Measurements on unstrained CaCuO2 (P4/mmm) find a band gap of 1.5 eV. Calculations on infinite-layer CaCuO2 ((110) biaxial strain, ε∥ = +1.6%, ε⊥ = 0) with PBEsol+DMFT yield a computed Eg of 0.0 eV.